{"formula": "Si(OEt)4 adsorbed on GaN(0001), with NH2 on three in four of the top Ga atoms and NH3 on the rest", "case": "molecularly adsorbed at 0.95 per nm²", "xc": "ωB97M-V//r2SCAN+rVV10", "remark": "not checked against measurements; the slab has an unscreened polarization field", "E_slab+ads − E_slab − E_ads,free [eV]": -0.96}
{"formula": "InMe3 adsorbed on Ge(111), with one H on each top Ge atom", "case": "molecularly adsorbed at 0.80 per nm²", "xc": "ωB97M-V//r2SCAN+rVV10", "remark": "not checked against measurements; at best metastable, as a reacted form is lower in r2SCAN+rVV10", "E_slab+ads − E_slab − E_ads,free [eV]": -0.44}